Computed values

HSE06 predicts that C at an interstitial site (Cᵢ) in 2H-tungsten disulphide in P6₃/mmc (remark: a lower state may be missing; this method missed its lab check on levels) has an emission FWHM at 300 K for electron capture in charge state 0 of 0.40 eV. HSE06 gives substitutional Ag on the Ga site (Ag_Ga) in alpha-gallia a photoluminescence linewidth at 300 K for recombination of a valence-band hole with the defect in charge state -1 of 0.61 eV.